First-principles data

Q: What does GW (G0W0@PBE) give for CdTiO3 (Pnma) (+1.6% uniaxial strain along [001])?
A: The threshold energy for strong absorption (10 per micrometer) is 3.876 eV, the optical reflectance for 589 nm light is 18.00 %, the refractive index at a wavelength of 589 nm is 2.474, the k at 589 nm is 0.000, the refractive index at a wavelength of 193 nm is 1.939 and the k at 193 nm is 1.149.

Q: What does rev-vdW-DF2 give for trigonal HfZr3S6Se2 (P3m1)?
A: The threshold energy for strong absorption (10 per micrometer) is 1.394 eV, the optical reflectance for 589 nm light is 40.19 %, the refractive index at a wavelength of 589 nm is 3.942, the k at 589 nm is 1.393, the refractive index at a wavelength of 193 nm is 1.846 and the k at 193 nm is 2.077.

Q: What does MN15-L give for tetragonal SrPbSn2O6 (I-42m)?
A: The threshold energy for strong absorption (10 per micrometer) is 4.361 eV, the optical reflectance for 589 nm light is 13.53 %, the refractive index at a wavelength of 589 nm is 2.164, the k at 589 nm is 0.000, the refractive index at a wavelength of 193 nm is 2.016 and the k at 193 nm is 1.010.

Task: estimate the r2SCAN+rVV10 result for orthorhombic MgCd2SnO4 (Imm2).
Answer: threshold energy for strong absorption (10 per micrometer) 1.676 eV, optical reflectance for 589 nm light 26.66 %, refractive index at a wavelength of 589 nm 2.179, k at 589 nm 1.334, refractive index at a wavelength of 193 nm 1.589 and k at 193 nm 1.078